Computed values

Formula & Symmetry & Method & Result \\
\hline
K2SiAs2 & No. 72 & HSE06+SOC & S (undoped, τ ∝ 1/DOS, 900 K) -285 uV/K \\
Ba2GeTe4 & No. 40 & r²SCAN+rVV10 & E_form -1.23 eV/atom \\